Simulation summary

HSE06 predicts that Co2NiGe (space group #123) (remark: doubtful) has a formation energy of -0.2 eV/atom.

BEEF-vdW predicts that Fe3Co (space group #10) has a formation energy of 0.0 eV/atom.

r2SCAN predicts that KLaTe4 (space group #125) has a formation energy of -1.2 eV/atom.

PET-OMat-S (machine-learned potential) predicts that La2Ni2SnSiAs2 (space group #99) has a formation energy of -0.8 eV/atom.

r2SCAN gives Ba3As2Bi (space group #189) a formation energy of -1.2 eV/atom.

MACE-MPA-0+D3(BJ) (machine-learned potential) gives C6N4 (space group #215) (remark: doubtful) a formation energy of 0.3 eV/atom.

LDA gives SrRuO3 (space group #186) (remark: doubtful: it includes the strain energy of another functional's geometry) a formation energy of -2.1 eV/atom.

vdW-DF2 gives Mo3Pt2Cu3 (space group #155) (remark: doubtful: it includes the strain energy of another functional's geometry) a formation energy of 0.2 eV/atom.

PET-OMat-S (machine-learned potential) predicts that Ni2BiCuIn8 (space group #89) has a formation energy of 0.0 eV/atom.

RPA@r²SCAN gives CoGe (space group #216) a formation energy of 0.7 eV/atom.

vdW-DF predicts that hexagonal ZnIn2S4 (space group #164) (remark: doubtful: it includes the strain energy of another functional's geometry) has a formation energy of -0.7 eV/atom.

r2SCAN gives ScAgSn2Se4 (space group #2) (atomic ordering with P-1 symmetry) a formation energy of -0.8 eV/atom.

HSE06 gives ZnSnO3 (space group #38) a formation energy of -1.4 eV/atom.

PET-OMat-S (machine-learned potential) predicts that MgZnC (space group #215) has a formation energy of 0.4 eV/atom.

PET-OMat-S+D3(BJ) (machine-learned potential) predicts that Cd5Be2S6Se (space group #160) has a formation energy of -0.7 eV/atom.

optB88-vdW gives cubic perovskite CaNbO3 a formation energy of -3.1 eV/atom.

RPA@r²SCAN gives V7Ag (space group I4/mmm) a formation energy of 0.1 eV/atom.

r2SCAN predicts that TaNbN2 (space group #164) has a formation energy of -1.1 eV/atom.

PET-OMat-S (machine-learned potential) predicts that Sn6BiAs (space group R3m) has a formation energy of 0.0 eV/atom.

r2SCAN predicts that Be4ZnTe5 (space group #119) has a formation energy of -0.5 eV/atom.

RPA@r²SCAN gives Zr4C2AsSe (space group #187) a formation energy of -1.2 eV/atom.

rSCAN gives GaSbAl4N2P4 (space group #8) (remark: doubtful: it includes the strain energy of another functional's geometry) a formation energy of -0.6 eV/atom.

optB88-vdW predicts that Sc2PdGa2 (space group P4/mbm) (remark: doubtful: it includes the strain energy of another functional's geometry) has a formation energy of -0.8 eV/atom.

r²SCAN+rVV10 predicts that SnSb4Te7 (space group #164) has a formation energy of -0.2 eV/atom. Experimentally, it has a formation enthalpy of -202.4 kJ/mol, or -0.1748 eV/atom (298 K, EMF measurements).